Computed values

formula	symmetry	case	theory	remark	²⁵Mg principal hyperfine coupling constant of smallest magnitude [MHz]	magnesium-25 hyperfine interaction along the principal axis of second-strongest coupling [MHz]	²⁵Mg HFC principal component A_ii (largest in magnitude) [MHz]
MgO (magnesia)	Fm-3m	Tc_{Mg}, charge +3, spin 1, about D4h symmetry, nucleus: Mg with 6 O at 2.03 to 2.18 Å, 3.06 Å from the atom with the most spin, mean of 8 alike	HSE06 hybrid DFT	the isotropic part lacks core polarization	-0.81	-0.82	-1.45